[PET-OMAD-S (machine-learned potential)] cubic AgZn5 (F-43m): elastic Debye temperature = 290.9 K
[HSE06] tetragonal YPd6Sb (P4/mmm) (remark: doubtful: it includes the strain energy of another functional's geometry): energy of formation = -0.80 eV per atom
[EAM (force field)] tetragonal TiPt2Al (P4/mmm) (remark: doubtful: it relaxed to a cell whose proportions differ from the given one's by over 8%): lowest optical phonon at the zone centre (negative if imaginary) = 63.66 cm⁻¹
[B3LYP] triclinic Cd4ZnHgSe6 (P1): calculated smallest direct gap = 1.539 eV
[LDA] tetragonal Zr2N2O (I4/mmm) (remark: doubtful): mean electron mass = 0.32 electron masses
[OFR2] RuO2 (P42/mnm), +4.5% shear strain between [100] and [001]: density of states within about 0.2 eV of the Fermi level = 0.555 states/eV per atom, energy relative to the unstrained cell = 7.442 meV/atom, shear stress = 5.132 GPa
[PBEsol] orthorhombic gallium orthovanadate (Cmcm): hole mass (harmonic mean over directions) = 1.758 m_e
[rVV10] rhombohedral S7O6F30 (R-3): mean electron mass = 2.16 electron masses
[r2SCAN] tetragonal ditantalum boride (I4/mcm), +3% (001) biaxial strain: reflectance at 589 nm = 50.09 %, refractive index at 589 nm = 3.957, extinction coefficient at 589 nm = 2.672, refractive index at 193 nm = 2.567, extinction coefficient at 193 nm = 2.148
[PET-MAD-S 1.6+D3(BJ) (machine-learned potential)] orthorhombic silver tetrathioarsenate (Pmn21), [100]–[010] shear strain: +2.25%: energy relative to the unstrained cell = 0.373 meV/atom, shear stress = 0.238 GPa
[LDA] trigonal MoRuIrO6 (P3m1), -1.2% (0001) biaxial strain: density of states within about 0.2 eV of the Fermi level = 0.404 states/eV per atom, spin polarisation near the Fermi level = -27.00 %, largest spin moment on one atom = 1.462 μB
[PBEsol] Y3CoGaS7 (P63): largest spin moment on one atom = 0.770 μB